ZnInGaO4 [R3m], Ag on In's site, ordered model, neutral, 2 unpaired electrons, 1e20 defects/cm³, averaged over directions | HSE06 (partly with r²SCAN force constants) + T-matrix and Boltzmann transport (remark: the same calculation in r2SCAN missed its lab check; leaves out scattering by the defect's spin or reorientation; the change in the bonds probably reaches beyond the atoms calculated; the real, disordered material conducts heat much less well) | lattice thermal conductivity κL at room temperature in the mass-only approximation for defect scattering: 24.6 W/mK | LTC at room temperature with the defect modelled solely by changes in interatomic force constants: 23.4 W/mK
rhenium [P63/mmc, no. 194], Fe solute atom at an Re lattice site near the I2 SF on (0001) | PBEsol on r²SCAN geometries (remark: not checked against measurements; this method finds another magnetic state) | E_seg at the site nearest the fault plane, negative for binding: 0.061 eV
aqueous cleavage of the Si-N bond of the silicon-rich nitride cluster model Si(SiH3)3-NHSiH3 by HF, 3 further explicit waters, etchant at 1 mol/L, associative path | LC-ωPBE-D3(BJ)/SMD//B3LYP-D4 (remark: this method missed its lab check; no saddle was found, so a constrained structure stands in for it) | G_rel(TS2) at 25 °C (Si–N bond rupture, isolated reactants = 0): 7.6 kJ mol⁻¹
In-Ga-O in the amorphous phase (In:Ga at. ratio 2:1), O atom (bonded to 4 In; 2.97 Å from the defect) at an O vacancy holding one H (charge +1; as H on metal; the missing O was bonded to 4 In; nearest metals In at 2.0 Å, In at 2.3 Å, In at 2.4 Å, In at 2.5 Å and In at 3.3 Å) | r²SCAN (remark: such values missed their lab check; a learned potential made the glass; includes a lasting rearrangement of the glass) | ¹⁷O QCC (C_Q): -3.43 MHz | quadrupole asymmetry parameter η: 0.68
the reaction SiF2I* → SiF2* + I* on Si-terminated ZrSi2(021) (axes c < a < b) | optB88-vdW//rev-vdW-DF2 (remark: the same calculation in rev-vdW-DF2 missed its lab check) | activation barrier relative to the adsorbed reactant: 0.29 eV
zircon (ZrSiO4), pair made of an oxygen vacancy defect and lanthanum substituting for zirconium, charge 0, spin 1/2, about Cs symmetry, nucleus: La with 7 O at 2.31 to 2.45 Å, part of the defect, 3.62 Å from the atom with the most spin | PBEsol on HSE06 geometries (remark: this charge is never the stable one; the isotropic part lacks core polarization) | isotropic hyperfine constant a_iso of ¹³⁹La: 102 MHz | anisotropic ¹³⁹La hyperfine coupling constant b (A∥ = a + 2b): 26.1 MHz
alpha-germanium, iridium on a lattice site, in its lowest form at each charge | HSE | trace of the relaxation volume tensor for q = +1, EF at the VBM: -3.4 Å³ | relaxation volume for q = +1, EF at the CBM: 4.7 Å³ | linear strain dependence of the formation energy under in-plane biaxial tension on (001), defect charge +1, Fermi level pinned at the valence band edge: 20 meV/% | strain coefficient of the formation energy for uniaxial stress along [110], tension positive, charge state q = +1, EF = VBM: 10 meV/%
a-InGaZnO (In:Ga:Zn = 5:1:3), O atom (bonded to 2 In, 1 Ga and 1 Zn; 3.35 Å from the defect) at interstitial H (charge -1; as H on metal; nearest metals Zn at 1.7 Å, In at 1.9 Å, Zn at 2.6 Å, In at 3.2 Å and In at 3.3 Å) | LAK on r²SCAN geometries (remark: such values missed their lab check; a learned potential made the glass; usually not the lowest form at this charge; includes a lasting rearrangement of the glass) | ¹⁷O QCC (C_Q): 3.31 MHz